DFT results

Formula & Symmetry & Case & measured & Functional & Remark & Surface energy [J/m²] \\
\hline
Zr$_3$CN$_2$ & No. 164 & (10$\bar{1}$0) face, film thickness 5.6 Å & - & DFT (PBEsol) & - & 3.0 \\
body-centered cubic columbium & - & (110) face, film thickness 13.9 Å & Nb (Im-3m): mean surface energy = 2.1 J/m² (high temperature, printed temperature unit doubtful) & DFT (PBE) & doubtful: it includes the strain energy of another functional's geometry & 2.1 \\